Computed values

## TiMo5Al2C4 [P3m1]
DFT-HSE06 results
DOS near E_F (about ±0.4 eV): 0.515 states/eV per atom

## LiSrCuCl3F3 [P1]
DFT (LDA) results
remark: not the ground state
DOS near E_F (about ±0.4 eV): 0.355 states/eV per atom
near-E_F spin polarization: -23.93 %
largest local magnetic moment (spin contribution): 0.778 Bohr magnetons

## InBi [F-43m]
DFT-r2SCAN results
DOS near E_F (about ±0.4 eV): 0.097 states/eV per atom
G_H: 16.52 GPa
Young's modulus (Voigt–Reuss–Hill average): 43.01 GPa
second-order elastic constant C11: 50.76 GPa
second-order elastic constant C12: 28.95 GPa
second-order elastic constant C44: 21.82 GPa

## Ta2TiMo9 [Immm]
DFT-PBEsol results
DOS near E_F (about ±0.4 eV): 0.544 states/eV per atom
G_H: 111.5 GPa
Young's modulus (Voigt–Reuss–Hill average): 292.0 GPa
highest Gamma-point phonon wavenumber of the calculated cell: 283.8 cm-1
excess enthalpy over a mechanical mixture of Immm TiMo3 and Immm TaMo3: -3.281 meV per atom
ν_VRH: 0.309

## SmNi2P2 [#69]
HSE03 results
DOS near E_F (about ±0.4 eV): 0.365 states/eV per atom
largest local magnetic moment (spin contribution): 5.149 Bohr magnetons

## TiMo3S5Se3 [#156]
rVV10 results
DOS near E_F (about ±0.4 eV): 0.527 states/eV per atom
G_H: 30.92 GPa
Young's modulus (Voigt–Reuss–Hill average): 76.42 GPa
second-order elastic constant C11: 145.0 GPa
second-order elastic constant C12: 17.78 GPa
second-order elastic constant C13: 21.90 GPa

## LaScMo10 [I4/mmm]
optB88-vdW results
DOS near E_F (about ±0.4 eV): 0.793 states/eV per atom

## Mg2TiPb [#12]
DFT-r2SCAN results
DOS near E_F (about ±0.4 eV): 0.629 states/eV per atom